Simulation summary

SrCa2Si (No. 123); PBEsol (remark: doubtful); density of states within about 0.2 eV of the Fermi level 0.808 states/eV per atom
LaCdSi2 (P-3m1); PET-MAD-S 1.6 (machine-learned potential); elastic constant C44 26.91 GPa; Poisson's ratio (Hill average) 0.315; longitudinal speed of sound in a polycrystal 4.455 km/s; transverse speed of sound in a polycrystal 2.317 km/s; elastic Debye temperature 269.9 K
SrZn2InSi (No. 107); PBEsol; elastic constant C33 123.1 GPa; elastic constant C44 42.24 GPa; Drude plasma energy (mean over directions) 4.495 eV; Drude plasma energy (in the basal plane) 5.122 eV; Drude plasma energy (along c) 2.858 eV; resistivity times mean free path, ρλ (mean over directions) 22.32 10⁻¹⁶ Ω m²
ordered PtSi0.5Ge1.5 (No. 156), at the lattice parameters of Sn2SiGe3; optB88-vdW (remark: doubtful: a control may not isolate what it is meant to, or may not be quite as described); density of states within about 0.2 eV of the Fermi level 0.384 states/eV per atom